With DFT (r2SCAN), we obtain for CaB2O4 (space group P63) a mean Ca Bader volume of 11.5 Å³, a mean B Bader volume of 1.2 Å³ and a mean O Bader volume of 12.2 Å³.
With r2SCAN+rVV10, we obtain for C22H18O8Zn (space group C2, No. 5) a hole effective mass along b of 1.4 m0.
Calculations on CoCuGaPt (space group F-43m, No. 216) with DFT (r2SCAN) yield a Fermi-level DOS including spin-orbit effects of 0.33 per eV per atom.
With r2SCAN+rVV10, we obtain for BiIn3Te2 (space group I4/mmm, No. 139) a modulus of elasticity in shear of 23.0 GPa, a Young's modulus (Y) of 59.6 GPa, a Poisson ratio of 0.30, a mass per unit volume of 7.51 g/cm^3, a bulk modulus of 49.4 GPa and a Ranganathan–Ostoja-Starzewski anisotropy index of 1.1.
With DFT (r2SCAN), we obtain for LaYRu4P4 (space group P4/mmm) an imaginary part of the interband dielectric function at 3 eV of 12 and an imaginary part of the interband dielectric function at 5 eV of 10.
With DFT (r2SCAN), we obtain for CuY8Zn2 (space group C2/m, No. 12) a mean Y Bader volume of 22.9 Å³, a mean Cu Bader volume of 37.8 Å³ and a mean Zn Bader volume of 37.6 Å³.
Calculations on BiZnF5 (space group P21/c) with DFT (r2SCAN) yield a minimum Zn–F interatomic distance of 1.95 Å and a minimum Bi–F interatomic distance of 2.16 Å.
Calculations on Ca2Ga3Rh4Sn (space group P-4m2, No. 115) with DFT (r2SCAN) yield an imaginary part of the interband dielectric function at 0.5 eV of 88, an imaginary part of the interband dielectric function at 0.75 eV of 49, an imaginary part of the interband dielectric function at 1 eV of 33, an imaginary part of the interband dielectric function at 1.25 eV of 29, an imaginary part of the interband dielectric function at 1.5 eV of 24 and an imaginary part of the interband dielectric function at 2 eV of 17.
Calculations on Ho2S6SmTl3 (space group C2/m, No. 12) with r2SCAN+rVV10 yield a formation energy from the elements of -1.73 eV atom⁻¹.
Calculations on BrO3TiY (space group C2/m, No. 12) with DFT (r2SCAN) yield a minimum Ti–O interatomic distance of 1.85 Å, a minimum Y–O interatomic distance of 2.16 Å and a minimum Y–Br interatomic distance of 3.02 Å.
Calculations on AuIn5Se8 (space group C2, No. 5) with r2SCAN+rVV10 yield a ∂Eg/∂p of -2.4 meV/GPa, a theoretical slope of Eg versus the natural logarithm of volume of 0.08 eV, a theoretical slope of the minimum direct gap vs. ln(V/V0) of 0.08 eV and a bulk modulus of 34.2 GPa.
Calculations on B2GaRh5 (space group Immm, No. 71) with DFT (r2SCAN) yield a magnetic moment of 0.00 Bohr magnetons per atom.
With DFT (r2SCAN), we obtain for Al3La2Si4 (space group Cmce, No. 64) a 450 nm reflectance of 62 %, a 550 nm reflectance of 61 %, a 633 nm reflectance of 63 % and a 650 nm reflectance of 63 %.
With DFT (r2SCAN), we obtain for LaN2PaTe (space group I4mm, No. 107) an average partial charge on lanthanum by Bader partitioning of 1.85 e, an average partial charge on protactinium by Bader partitioning of 2.45 e, an average partial charge on nitrogen by Bader partitioning of -1.56 e and an average partial charge on tellurium by Bader partitioning of -1.18 e.
With r2SCAN+rVV10, we obtain for PbFCl-type BrCaH a per-atom electron population of the occupied H(1s) states of 1.7, a VBM-referenced center of mass of the occupied H 1s partial DOS of -1.14 eV, a per-atom electron population of the occupied Br(4p) states of 5.7 and a VBM-referenced center of mass of the occupied Br 4p partial DOS of -1.84 eV.
Calculations on RuSe6Ti3 (space group R-3, No. 148) with DFT (r2SCAN) yield a theoretical band gap Eg of 0.00 eV.
With DFT (r2SCAN), we obtain for GaO2Sn (space group R-3m, No. 166) a lightness (L*) of 86, a redness (a*) of -2, a CIELAB b* of 5 and a colour coordinate C* (CIELAB) of 5.
With r2SCAN+rVV10, we obtain for Al2GaSb3 (space group Cc, No. 9) an E above hull of 3 meV/atom, an atomisation energy per atom of 3.38 eV atom⁻¹, a mass per unit volume of 4.68 g/cm^3 and a DFT+SOC formation energy of -0.223 eV atom⁻¹.
With DFT (r2SCAN), we obtain for Ni4P4V5 (space group I4/m, No. 87) a real part of the dielectric constant at a wavelength of 633 nm of 0.82 and an ε2 at 633 nm of 22.
Calculations on Zr4Co3 (space group C2/m) with DFT (r2SCAN) yield a Fermi-level density of states of 0.70 per eV per atom.
With r2SCAN+U, we obtain for Cu2IrK2O6 (space group R-3m, No. 166) a Fermi-level density of states of 0.36 per eV per atom.
With DFT (r2SCAN), we obtain for Nb4Ni4P4Ta (space group I4/m, No. 87) an unscreened plasma energy of the conduction electrons of 2.41 eV, a lowest principal unscreened plasma frequency of 2.33 eV, a lowest plasmon frequency of 21.80 eV, a solar absorptivity of the opaque material of 44 %, a fraction of daylight transmitted by a 10-nm-thick film of 21 % and a hyperbolic bandwidth of 0.00 eV.
With DFT (r2SCAN), we obtain for Ag2CdSiO4 (space group I-4) an effective mass of holes in the a–b plane of 1.1 m0 and a mh* along c of 2.7 m0.
With DFT (r2SCAN), we obtain for Ba4IrO6 (space group R-3c) a mean Ba Bader volume of 23.7 Å³, a mean Ir Bader volume of 12.3 Å³ and a mean O Bader volume of 14.1 Å³.
Calculations on Ir3La2Rh (space group R-3m, No. 166) with DFT (r2SCAN) yield an imaginary part of the interband dielectric function at 0.5 eV of 83, an imaginary part of the interband dielectric function at 0.75 eV of 67, an imaginary part of the interband dielectric function at 1 eV of 53, an imaginary part of the interband dielectric function at 1.25 eV of 63, an imaginary part of the interband dielectric function at 1.5 eV of 55 and an imaginary part of the interband dielectric function at 2 eV of 26.
With DFT (r2SCAN), we obtain for Ga2NiRh (space group P4/mmm, No. 123) a Vzz(Ga) of -3.04 ×10²¹ V/m², a gallium electric field gradient (EFG) asymmetry parameter of 0.95, a magnitude of the Ga quadrupole coupling constant of 12.6 MHz and a frequency of the uppermost Ga NQR line of 7.17 MHz.
Calculations on C12H8Br2CuN2O5 (space group P-1) with r2SCAN+rVV10 shifted to the HSE06 gap yield a direct-transition absorption onset at α = 1 × 10⁴ cm⁻¹ of 3.86 eV, a theoretical offset of the absorption onset above the band gap of 0.02 eV, a direct-transition absorption onset at α = 10 × 10⁴ cm⁻¹ of 5.47 eV, a direct-transition absorption coefficient α(589 nm) of 0.00 per μm and a maximum theoretical PV efficiency for a 0.5-micrometer-thick absorber (direct absorption only) of 0.1 %.
With DFT (r2SCAN), we obtain for ordered VRuSb0.5As0.5 (space group Pm, No. 6) an average partial charge on vanadium by Bader partitioning of 1.15 e, an average partial charge on ruthenium by Bader partitioning of -0.91 e, an average partial charge on antimony by Bader partitioning of -0.04 e and an average partial charge on arsenic by Bader partitioning of -0.44 e.
Calculations on BiScTe3 (space group R3m, No. 160) with r2SCAN+rVV10 yield an incompressibility of 31 GPa.
With r2SCAN+rVV10, we obtain for AsBiHg (space group P3m1, No. 156) an unscreened plasma energy of the conduction electrons of 4.72 eV, a lowest principal unscreened plasma frequency of 4.44 eV, a lowest plasmon frequency of 6.63 eV, a plasmonic quality factor −ε1/ε2 at 633 nm of 0.21, a solar absorptivity of the opaque material of 34 % and a fraction of daylight transmitted by a 10-nm-thick film of 10 %.
Calculations on BiFMgO2 (space group P4mm, No. 99) with DFT (r2SCAN) yield a Vzz(F) of 0.75 ×10²¹ V/m² and a fluorine electric field gradient (EFG) asymmetry parameter of 0.00.
With DFT (r2SCAN), we obtain for ScZrGa6 (space group P4/mmm) a Ga–Ga nearest-neighbor distance of 2.86 Å, a minimum Sc–Ga interatomic distance of 2.87 Å and a minimum Zr–Ga interatomic distance of 2.89 Å.